Q: What does PBE give for L10 PtZn?
A: The lowest zone-centre optic mode frequency (negative when imaginary) is 147.4 1/cm.

Q: What does r2SCAN give for Nb2CAs MAX phase?
A: The lattice constant a is 3.345 Å, the unit-cell parameter c is 11.87 Å, the ρ is 7.875 g cm⁻³, the average nearest-neighbor distance is 2.342 Å, the shortest As–X distance (X in the first shell) is 2.674 Å and the longest As bond length in the first coordination shell is 2.674 Å.
Experimentally, it has a = 3.31, c = 11.9 Å (MAX phase) and a density of 8.025 g/cm³ (theoretical density from lattice parameters).

Task: estimate the PBEsol result for ordered Cd0.75Zn0.25Te (#8) ((001)-plane biaxial strain: +3%).
Answer: electron effective mass m* 0.06 mₑ

Task: estimate the PET-OMat-S+D3(BJ) (machine-learned potential) result for MoSTe (#160) ((0001)-plane biaxial strain: +1.2%).
Answer: strain energy 4.062 meV atom⁻¹ and half-trace of the in-plane stress tensor (compression negative) 2.682 GPa

Task: estimate the LDA result for post-perovskite calcium iridate.
Answer: electronic density of states near the Fermi level (within about 0.2 eV) 0.654 states/eV per atom

Q: What does rVV10 give for MoReTe4 (#187)?
A: The E_f is 0.05 eV atom⁻¹.

Task: estimate the PBE result for ordered Ga0.25Al0.75P0.5Sb0.5 (#115) ((001)-plane biaxial strain: +3%).
Answer: volume 25.8 Å^3/atom

Task: estimate the WC result for CdMnTe2 (#31) (remark: not the ground state).
Answer: net magnetization 1.25 μ_B/atom

Task: estimate the PBEsol result for Ta2IrCo5 (#38).
Answer: lowest zone-centre optic mode frequency (negative when imaginary) 99.50 1/cm

Q: What does SevenNet-l3i5 (machine-learned potential) give for RbB3C5 (Amm2) (remark: without LO-TO splitting)?
A: The highest optical phonon frequency at Γ is 1351 1/cm.

Q: What does PBEsol give for PdNiSi2 (#25)?
A: The electronic density of states near the Fermi level (within about 0.4 eV) is 0.285 states/eV per atom.

Task: estimate the PBE+U result for Gd2PrTa2C6 (#139).
Answer: lattice constant a 4.050 Å and unit-cell parameter c 21.52 Å